crystal & space group & system & theory & remark & calculated E_g (direct) [eV] & experimental value \\
\hline
ordered Cs0.5Na0.5F & P4/mmm, tetragonal & - & HSE06@PBE & - & 6.114 & - \\
SbP4TaO10 & Pc, monoclinic & -1.5% (010) biaxial strain, out-of-plane dimension fixed & HSE06+D3(BJ) & - & 2.647 & - \\
CdZn5S6 & Cm & +2.4% biaxial strain in the (100) plane & PW91 & - & 1.751 & - \\
Pb3Ti2O7 & I4/mmm, tetragonal & - & PBEsol & - & 1.774 & - \\
CaMnSe2 & I4_1/amd, tetragonal & - & PBEsol & - & 1.403 & - \\
WSSe & - & free-standing 2D crystal, ε_biax = -0.8% in plane & HSE06@PBE & - & 2.312 & - \\
Ca2MgZn3O6 & R3 & - & PBE & - & 1.719 & - \\
InGaAlAs3 & Imm2 & - & GW (G0W0@PBE) & - & 1.264 & - \\
tetragonal perovskite barium titanate & - & +1% (001) biaxial strain, out-of-plane dimension fixed & LDA & - & 2.146 & unstrained BaTiO3 (tetragonal, P4mm): smallest direct gap 3.05 eV (single crystal, 298 K, from k^2 extrapolation, optical absorption edge) \\
Sn4S7Se & Pm & -1.5% uniaxial strain along [100] & HSE06@PBE & - & 1.497 & - \\
Ge3Hf3N8 & R3, rhombohedral & - & RPBE & - & 1.337 & - \\
zinc indate & Pnma, orthorhombic & external pressure of 1.5 GPa & HSE06@PBE & - & 2.163 & - \\
ordered Hf0.25Ti0.75O2 & Pm, monoclinic & (001) biaxial strain, ε = -1% & PBE & - & 3.256 & - \\
SnSi3 & Pm & - & rev-vdW-DF2 & doubtful: the gap is so narrow that the bands may be crossed or inverted & 0.158 & - \\
Fe2P-type barium iodide & - & - & PBE+D3(BJ) & - & 2.954 & - \\
GaAlS3 & Cm, monoclinic & - & HSE06@PBE & - & 2.342 & - \\